Au₃VSSe₃ (R3m) by GGA-PBEsol -> elastic stiffness constant C13 29.30 GPa, elastic stiffness constant C33 59.69 GPa, elastic stiffness constant C44 19.35 GPa, Poisson's ratio ν_H in the Hill approximation 0.308, longitudinal wave speed c_L in a polycrystal 2.842 km s⁻¹, transverse sound velocity v_t of the polycrystalline aggregate 1.497 km s⁻¹
Au₂SnIn (Fm3̄m) by GGA-PBEsol -> elastic stiffness constant C13 87.83 GPa, elastic stiffness constant C33 87.79 GPa, elastic stiffness constant C44 -3.14 GPa, bare in-plane plasma frequency ω_p,ab 9.429 eV, intraband plasma energy for polarisation parallel to the c axis 9.423 eV, (ρλ)_ab 7.271 10⁻¹⁶ Ω m²
RbNaMg₂P₂ (P4mm) by GGA-PBEsol -> elastic stiffness constant C13 16.07 GPa, elastic stiffness constant C33 24.34 GPa, elastic stiffness constant C44 9.98 GPa, Poisson's ratio ν_H in the Hill approximation 0.241, longitudinal wave speed c_L in a polycrystal 4.344 km s⁻¹, transverse sound velocity v_t of the polycrystalline aggregate 2.537 km s⁻¹
V₂NiCu (P4/mmm) by GGA-PBEsol -> elastic stiffness constant C13 172.9 GPa, elastic stiffness constant C33 269.8 GPa, elastic stiffness constant C44 134.9 GPa, direction-averaged Drude plasma frequency 5.755 eV, bare in-plane plasma frequency ω_p,ab 6.197 eV, intraband plasma energy for polarisation parallel to the c axis 4.750 eV
CaPbF₆ (R3̄) by GGA-PBEsol (remark: doubtful: it relaxed to a cell whose proportions differ from the given one's by over 8%) -> elastic stiffness constant C13 7.39 GPa, elastic stiffness constant C33 28.91 GPa, elastic stiffness constant C44 17.97 GPa, longitudinal wave speed c_L in a polycrystal 2.313 km s⁻¹, transverse sound velocity v_t of the polycrystalline aggregate 1.644 km s⁻¹, Θ_D (elastic) 200.5 K
Cd2AgAlTe4 (I-42m) by r²SCAN -> elastic stiffness constant C13 37.49 GPa, elastic stiffness constant C33 55.35 GPa, elastic stiffness constant C44 21.64 GPa, Poisson's ratio ν_H in the Hill approximation 0.340, longitudinal wave speed c_L in a polycrystal 3.427 km s⁻¹, transverse sound velocity v_t of the polycrystalline aggregate 1.688 km s⁻¹
SrBaTi2N4 (P4mm) by GGA-PBEsol -> elastic stiffness constant C13 71.65 GPa, elastic stiffness constant C33 152.2 GPa, elastic stiffness constant C44 43.99 GPa, Poisson's ratio ν_H in the Hill approximation 0.316, longitudinal wave speed c_L in a polycrystal 6.009 km s⁻¹, transverse sound velocity v_t of the polycrystalline aggregate 3.118 km s⁻¹
MgMoBr₆ (R3̄) by GGA-PBEsol -> elastic stiffness constant C13 18.93 GPa, elastic stiffness constant C33 58.67 GPa, elastic stiffness constant C44 20.48 GPa, Poisson's ratio ν_H in the Hill approximation 0.237, longitudinal wave speed c_L in a polycrystal 3.301 km s⁻¹, transverse sound velocity v_t of the polycrystalline aggregate 1.938 km s⁻¹